Crystal  Space group  Theory  Result
K2PbTh2Te6  C2/m  r2SCAN+rVV10  effective electron mass at 4° to the [101] direction 0.82 mₑ; electron effective mass m_e* along the b direction 1.5 mₑ; m_e* along [10−1] 2.2 mₑ
Ca2UMoO6  R3  r2SCAN+U  ab-plane effective electron mass 3.2 mₑ; c-axis electron effective mass 2.9 mₑ
CdWF6  C2/m  r2SCAN+U+rVV10  c-axis electron effective mass 7.5 mₑ
LiAg2ScF6  P21/c  r2SCAN  m_e* at 4° from a 0.53 mₑ; electron effective mass at 4° from the normal to the ab plane 0.54 mₑ; electron effective mass m_e* along the b direction 0.55 mₑ
ZnGeO3  C2/c  r2SCAN  electron effective mass at 16° from the normal to the ab plane 0.28 mₑ; m_e* at 16° from a 0.31 mₑ; electron effective mass m_e* along the b direction 0.32 mₑ
ZnSnWO6  P-31c  r2SCAN  ab-plane effective electron mass 1.8 mₑ; c-axis electron effective mass 1.0 mₑ
Ba3Np2PuO9  C2/m  r2SCAN  c-axis electron effective mass 40 mₑ
Sr2ZrSe4  Pbam  r2SCAN+rVV10  c-axis electron effective mass 0.30 mₑ; m_e* along a 2.2 mₑ; electron effective mass m_e* along the b direction 7.0 mₑ